gaseous Ta(NtBu)(NEt2), name: (tert-butylimido)(diethylamido)tantalum by binary-encounter-Bethe (BEB) theory on Hartree-Fock orbitals with an ωB97M-V threshold (remark: not checked against measurements; Hartree-Fock's electronic state may differ from DFT's) -> maximum total EI cross section 30.5 Å², E(σ<sub>max</sub>) for electron-impact ionization 73 eV
gas-phase dissociative electron attachment e⁻ + WO2(NMe2) → WO2⁻ + NMe2 by r2SCAN-D4//ωB97X-D3(BJ) (remark: not checked against measurements) -> thermochemical threshold E<sub>th</sub>(0 K) 2.16 eV